DFT results

| Crystal | Symmetry | Case | Method | Density of states within about 0.4 eV of the Fermi energy [states/eV per atom] |
|---|---|---|---|---|
| Y-Hf-Zr compound YHf2Zr | P-6m2 | - | DFT-PBEsol | 0.969 |
| Pt3S2Se4 | P-3m1 | substitutional gallium impurity at the platinum site (next to 6 Se), sublattice concentration 1/12 | r2SCAN+rVV10 | 0.159 |